Simulation summary

Li3MgTi6V2N12 (space group P-1, No. 2)
functional: r2SCAN
shear elastic modulus: 167 GPa
tensile modulus: 398 GPa

Cr5Si3 (space group I4/mcm), (110) surface
functional: r2SCAN
surface formation energy: 1.8 J/m²

MgMn3Al2Ge2 (space group P-4m2, No. 115)
functional: r2SCAN
stabilisation energy of non-collinear magnetic order with respect to the lowest-energy collinear order: 27.4 meV per magnetic atom
energy lowering due to spin noncollinearity with the structure frozen: 24.5 meV per magnetic atom
E(lowest coplanar or collinear) − E(noncoplanar): 0.0 meV per magnetic atom
energy gain of the lowest magnetic state found (collinear or noncollinear) over the trial's own order: 27.4 meV per magnetic atom
angle between moments on the nearest non-collinearly aligned neighbours: 101 °
resultant moment per magnetic site with spin orientations relaxed: 1.97 μB

TiW4Ir3 (space group P-6m2, No. 187)
functional: r2SCAN
theoretical energy gap: 0.0 eV

ZnVO2 (space group R-3m, No. 166), (0001) slab
functional: r2SCAN
remark: may be polar
surface formation energy: 0.0 J/m²

AuGaZrO4 (space group P1, No. 1)
functional: r2SCAN
net magnetic moment μ: 0.0 μB/atom

MoCu6 (space group P21/m, No. 11), spin-paired calculation
functional: r2SCAN
theoretical energy gap: 0.0 eV

AlNO4 (space group P-1, No. 2)
functional: r2SCAN+rVV10
cell volume per atom: 11 Å³/atom

BaSrAu2As2 (space group Pnnm)
functional: r2SCAN
shear elastic modulus: 34 GPa
tensile modulus: 87 GPa

Ti5CrIn2 (space group I4/mcm), u: 5.9, double counting: fixed, bands: pbesol, kelvin: 600
functional: PBEsol+DMFT at 600 K with U = 5.9 eV and a fixed double counting
magnetic-ion share of the DMFT DOS at the gap edge where that share is smaller (0 if gapless or if a wide band sets the gap): 0.00 %

TiIn2C (space group P4/mmm, No. 123)
functional: r2SCAN
net magnetic moment μ: 0.0 μB/atom

Co3Rh5 (space group R-3m, No. 166), double counting: fixed, bands: r2scan, kelvin: 600
functional: r2SCAN+DMFT at 600 K with a fixed double counting
magnetic-ion share of the DMFT DOS at the gap edge where that share is smaller (0 if gapless or if a wide band sets the gap): 0.00 %

SrN (space group C2/m, No. 12)
functional: r2SCAN
maximum local magnetic moment: 0.25 μB
volume magnetization μ0M: 0.00 T
FM stabilisation energy against the most favourable competing order: -63 meV per magnetic atom

In2RuO6 (space group R-3m)
functional: r2SCAN
remark: the magnetic order is undecided
net magnetic moment μ: 0.2 μB/atom

wurtzite CdO (space group P63mc, No. 186), (10-10) slab
functional: r2SCAN
ionization potential (IP): 5.7 eV

SrCrCoPdP3 (space group C2/m, No. 12)
functional: r2SCAN
cell volume per atom: 17 Å³/atom

WSe3 (space group P2, No. 3)
functional: r2SCAN+rVV10
theoretical energy gap: 1.1 eV

Fe3O4 (space group C2/m, No. 12)
functional: r2SCAN+U
theoretical direct band gap: 0.45 eV

W5O2N6 (space group P63mc)
functional: HSE06
theoretical direct band gap: 0.34 eV
density ρ: 11.84 g/cm³
energy relative to competing phases: -17 meV per atom

LuCrCoSi2 (space group P4/nmm, No. 129), (102) slab
functional: r2SCAN
surface formation energy: 1.9 J/m²

Ti3V2N5 (space group P63/mmc, No. 194)
functional: PBEsol
net magnetic moment μ: 0.0 μB/atom

CrTiN2 (space group R-3m, No. 166)
functional: r2SCAN
density ρ: 5.79 g/cm³
energy relative to competing phases: 29 meV per atom
energy of cohesion: 5.81 eV atom⁻¹
density of states at the Fermi energy: 0.25 per eV per atom

WOs (space group P-6m2, No. 187)
functional: r2SCAN
formation enthalpy: 0.1 eV atom⁻¹

MoMn (space group Cmme, No. 67), (112) slab
functional: r2SCAN
surface formation energy: 2.2 J/m²

Ba2CrOsO6 (space group P63mc, No. 186)
functional: r2SCANh
r2SCANh band gap: 2.28 eV
difference between the direct and fundamental band gaps (r2SCANh): 0.42 eV

8H-SiC (space group P63mc, No. 186)
functional: r2SCANh
theoretical direct band gap: 3.89 eV
density ρ: 3.24 g/cm³
energy relative to competing phases: -316 meV per atom
measured: SiC (6H, P63mc): density = 3.22 g/cm³ (ceramic, hot pressed, 92% 6H with minor other polytypes, minimal porosity); SiC (cubic, F-43m): smallest direct gap = 6.0 eV (300 K)

Sr8YV3O16 (space group P4/m, No. 83)
functional: r2SCAN+U
bulk modulus K: 125 GPa

LaBiSbO6 (space group P21/c, No. 14)
functional: r2SCAN+rVV10
net magnetic moment μ: 0.0 μB/atom

Co3ZnGa3 (space group P21/m, No. 11)
functional: r2SCAN
density ρ: 8.34 g/cm³
energy relative to competing phases: 14 meV per atom
energy of cohesion: 3.61 eV atom⁻¹
density of states at the Fermi energy: 0.26 per eV per atom

CuCoScF7 (space group P-1, No. 2)
functional: r2SCAN+U
net magnetic moment μ: 0.0 μB/atom

CsGaO2 (space group I-42d, No. 122)
functional: HSE06
theoretical energy gap: 5.0 eV

FeZrF7 (space group P21, No. 4)
functional: r2SCAN+U+rVV10
cell volume per atom: 12 Å³/atom